At the DFT-r2SCAN level, the (111) surface of CeB6 (Pm-3m) shows an E_surf of 1.62 J/m². According to DFT-r2SCAN, the hexagonal GdPt2Zn3(20-21) surface (P6/mmm) has an E_surf of 1.40 J/m². At the DFT-r2SCAN level, the orthorhombic YCu6Al6(013) surface (Immm) shows an E_surf of 1.69 J/m². At the DFT-r2SCAN level, the (10-14) surface of KNaCl2 (R-3m) shows an E_surf of 0.16 J/m². According to DFT-r2SCAN, the orthorhombic YNiC2(111) surface (Amm2) (non-spin-polarized) has an E_surf of 1.50 J/m². According to DFT-r2SCAN, the cubic Mg27TeSe26(210) surface (Fm-3m) (remark: perhaps lowered by a distortion) has an E_surf of 0.56 J/m². At the DFT-r2SCAN level, the triclinic Mg3Al4Rh(HPO4)4(PO4)4·8H2O(111) surface (P1) (remark: may be polar) shows an E_surf of 0.82 J/m². At the DFT-r2SCAN level, the rhombohedral Ba6Ga5N(11-20) surface (R-3c) shows an E_surf of 0.55 J/m². At the DFT-r2SCAN level, the triclinic MgMnB2O5(10-1) surface (P-1) shows an E_surf of 0.68 J/m². According to DFT-r2SCAN, the tetragonal Ni5Zn2Si(001) surface (I4/mmm) (non-spin-polarized) has an E_surf of 1.97 J/m². According to r2SCAN+rVV10, the monoclinic C6O3N6(11-2) surface (P2_1) has an E_surf of 0.16 J/m². At the DFT-r2SCAN level, the (10-11) surface of Ni3Pt4 (R3) shows an E_surf of 2.11 J/m². According to DFT-r2SCAN, the orthorhombic Cu9Al27SbAs17Se18(100) surface (Pmm2) has an E_surf of 0.73 J/m². At the DFT-r2SCAN level, the monoclinic Ba7Cr(O2)8(010) surface (Cm) (remark: perhaps lowered by a distortion) shows an E_surf of 0.37 J/m². At the DFT-r2SCAN level, the monoclinic Ba2Zn3F10(11-1) surface (C2/m) shows an E_surf of 0.61 J/m². At the DFT-r2SCAN level, the orthorhombic Y2CoGe4(013) surface (Amm2) (non-spin-polarized) shows an E_surf of 1.21 J/m².